Calculated properties

According to G0W0@ωB97X-D3(BJ)//ωB97X-D3(BJ), gaseous Ru(Me-amd)(CO) (name: carbonyl(N,N'-dimethylacetamidinato)ruthenium) (remark: not checked against measurements) has an electron binding energy of occupied level 25, numbered downward from the highest with degenerate levels taken together of 22.9 eV, an electron binding energy of occupied level 26, numbered downward from the highest with degenerate levels taken together of 23.8 eV, an electron binding energy of occupied level 27, numbered downward from the highest with degenerate levels taken together of 26.4 eV, an electron binding energy of occupied level 28, numbered downward from the highest with degenerate levels taken together of 29.0 eV and an electron binding energy of occupied level 29, numbered downward from the highest with degenerate levels taken together of 33.1 eV. At the G0W0@ωB97X-D3(BJ)//ωB97X-D3(BJ) level, gaseous WCl5(NiPr2) (name: pentachloro(diisopropylamido)tungsten) (remark: not checked against measurements) shows an electron binding energy of occupied level 25, numbered downward from the highest with degenerate levels taken together of 24.1 eV, an electron binding energy of occupied level 26, numbered downward from the highest with degenerate levels taken together of 24.3 eV, an electron binding energy of occupied level 27, numbered downward from the highest with degenerate levels taken together of 24.6 eV, an electron binding energy of occupied level 28, numbered downward from the highest with degenerate levels taken together of 25.1 eV, an electron binding energy of occupied level 29, numbered downward from the highest with degenerate levels taken together of 25.6 eV and an electron binding energy of occupied level 30, numbered downward from the highest with degenerate levels taken together of 28.5 eV. According to G0W0@ωB97X-D3(BJ)//ωB97X-D3(BJ), gaseous Ru(CO)3(thf) (name: tricarbonyl(tetrahydrofuran)ruthenium) (remark: not checked against measurements) has an electron binding energy of occupied level 25, numbered downward from the highest with degenerate levels taken together of 26.0 eV, an electron binding energy of occupied level 26, numbered downward from the highest with degenerate levels taken together of 33.0 eV and an electron binding energy of occupied level 27, numbered downward from the highest with degenerate levels taken together of 33.6 eV. According to G0W0@ωB97X-D3(BJ)//ωB97X-D3(BJ), gaseous Cu(acac)(NMe3) (name: (acetylacetonato)(trimethylamine)copper) (remark: not checked against measurements) has an electron binding energy of occupied level 25, numbered downward from the highest with degenerate levels taken together of 21.8 eV, an electron binding energy of occupied level 26, numbered downward from the highest with degenerate levels taken together of 23.4 eV, an electron binding energy of occupied level 27, numbered downward from the highest with degenerate levels taken together of 23.8 eV, an electron binding energy of occupied level 28, numbered downward from the highest with degenerate levels taken together of 29.5 eV and an electron binding energy of occupied level 29, numbered downward from the highest with degenerate levels taken together of 30.5 eV. According to G0W0@ωB97X-D3(BJ)//ωB97X-D3(BJ), gaseous MoO2(acac) (name: (acetylacetonato)dioxomolybdenum) (remark: not checked against measurements) has an electron binding energy of occupied level 25, numbered downward from the highest with degenerate levels taken together of 23.6 eV, an electron binding energy of occupied level 26, numbered downward from the highest with degenerate levels taken together of 24.9 eV, an electron binding energy of occupied level 27, numbered downward from the highest with degenerate levels taken together of 25.7 eV, an electron binding energy of occupied level 28, numbered downward from the highest with degenerate levels taken together of 26.8 eV, an electron binding energy of occupied level 29, numbered downward from the highest with degenerate levels taken together of 27.4 eV and an electron binding energy of occupied level 30, numbered downward from the highest with degenerate levels taken together of 32.6 eV. According to G0W0@ωB97X-D3(BJ)//ωB97X-D3(BJ), gaseous Cu(nacnac)(NH3) (name: ammine(N,N'-dimethyl-2,4-pentanediiminato)copper) (remark: not checked against measurements) has an electron binding energy of occupied level 25, numbered downward from the highest with degenerate levels taken together of 21.9 eV, an electron binding energy of occupied level 26, numbered downward from the highest with degenerate levels taken together of 22.9 eV, an electron binding energy of occupied level 27, numbered downward from the highest with degenerate levels taken together of 23.5 eV, an electron binding energy of occupied level 28, numbered downward from the highest with degenerate levels taken together of 27.1 eV and an electron binding energy of occupied level 29, numbered downward from the highest with degenerate levels taken together of 29.0 eV. At the G0W0@ωB97X-D3(BJ)//ωB97X-D3(BJ) level, gaseous CoCp(PH3) (name: (cyclopentadienyl)(phosphine)cobalt) (remark: not checked against measurements) shows an electron binding energy of occupied level 25, numbered downward from the highest with degenerate levels taken together of 26.3 eV. At the G0W0@ωB97X-D3(BJ)//ωB97X-D3(BJ) level, gaseous Ru(PhEt)(chd) (name: (1,3-cyclohexadiene)(ethylbenzene)ruthenium) (remark: not checked against measurements) shows an electron binding energy of occupied level 25, numbered downward from the highest with degenerate levels taken together of 20.8 eV, an electron binding energy of occupied level 26, numbered downward from the highest with degenerate levels taken together of 22.3 eV, an electron binding energy of occupied level 27, numbered downward from the highest with degenerate levels taken together of 23.2 eV, an electron binding energy of occupied level 28, numbered downward from the highest with degenerate levels taken together of 23.9 eV, an electron binding energy of occupied level 29, numbered downward from the highest with degenerate levels taken together of 25.2 eV and an electron binding energy of occupied level 30, numbered downward from the highest with degenerate levels taken together of 26.8 eV. According to G0W0@ωB97X-D3(BJ)//ωB97X-D3(BJ), gaseous CrOCl4 (name: tetrachlorooxochromium) (remark: not checked against measurements; spin-contaminated) has an electron binding energy of occupied level 25, numbered downward from the highest with degenerate levels taken together of 25.6 eV, an electron binding energy of occupied level 26, numbered downward from the highest with degenerate levels taken together of 26.5 eV, an electron binding energy of occupied level 27, numbered downward from the highest with degenerate levels taken together of 27.2 eV and an electron binding energy of occupied level 28, numbered downward from the highest with degenerate levels taken together of 30.5 eV. At the G0W0@ωB97X-D3(BJ)//ωB97X-D3(BJ) level, gaseous Mo(PhEt)(CO) (name: carbonyl(ethylbenzene)molybdenum) (remark: not checked against measurements) shows an electron binding energy of occupied level 25, numbered downward from the highest with degenerate levels taken together of 32.9 eV.